An O atom (bonded to 2 In, 1 Ga and 1 Zn; 3.29 Å from the defect) at an O vacancy (charge 0; the missing O was bonded to 1 In and 3 Zn; nearest metals Zn at 1.7 Å, Zn at 1.9 Å, In at 2.0 Å, Zn at 2.5 Å and Ga at 3.5 Å) in amorphous InGaZnO4 was studied in DFT (r2SCAN) (remark: such values missed their lab check; a learned potential made the glass; it may ionize in a larger cell), where its ¹⁷O quadrupolar coupling constant C_Q equals 1.46 MHz and its EFG asymmetry parameter η equals 0.31.